Mo₃Zn gate on a-ZrO₂ by r2SCAN with HSE06 band edges (remark: a learned potential made the glass; doubtful) -> p-SBH 3.91 eV
Tc₃Cu gate on a-HfO₂ by r2SCAN with HSE06 band edges (remark: a learned potential made the glass; doubtful) -> p-SBH 3.796 eV
crystalline IrTc on amorphous ZrO2 with 7 O/nm² between them by r2SCAN with HSE06 band edges (remark: a learned potential made the glass; doubtful) -> p-SBH 2.641 eV
Co3W on amorphous ZrO2 by r2SCAN with HSE06 band edges (remark: a learned potential made the glass; doubtful) -> p-SBH 3.545 eV
a-Ho₀.₈Ta₀.₂O₁.₇ in contact with GaN by r2SCAN with hybrid band edges (remark: a learned potential made the glass; 4f levels left out) -> valence-band offset ΔEv (barrier for holes) 0.933 eV
crystalline NbW on amorphous ZrO2 with 4.5 O/nm² between them by r2SCAN with HSE06 band edges (remark: a learned potential made the glass; doubtful) -> p-SBH 3.815 eV
a-Si₀.₉Lu₀.₁O₁.₉₅ in contact with GaN by r2SCAN with hybrid band edges (remark: a learned potential made the glass) -> valence-band offset ΔEv (barrier for holes) 1.942 eV
a-Ho₀.₆Al₀.₄O₁.₅ in contact with GaN by r2SCAN with hybrid band edges (remark: a learned potential made the glass; 4f levels left out) -> valence-band offset ΔEv (barrier for holes) 1.167 eV